RPBE//rev-vdW-DF2 gives the reaction N2H4* + Cl* → NH2NH* + HCl* on Cu(111) (remark: a lower minimum lies just before the saddle) an Ea relative to separately adsorbed reactants of 1.25 eV.

B2GP-PLYP-D3(BJ)//ωB97X-D3(BJ) predicts that formation of the OH⁺ fragment ion via e⁻ + Si(OH) → Si + OH⁺ + 2e⁻ in the gas phase (remark: not checked against measurements) has a thermochemical threshold Eth(0 K) of 17.95 eV.